First-principles data

We ran r2SCAN meta-GGA on orthorhombic MgZnPdO$_4$ (magnesium zinc palladium oxide) (Imma) (at 600 K) and found that its phonon frequency at 50% of cumulative κ$_{lat}$ (grain size 100 nm) is 92 1/cm and its phonon frequency at 90% of cumulative κ$_{lat}$ (grain size 100 nm) is 282 1/cm.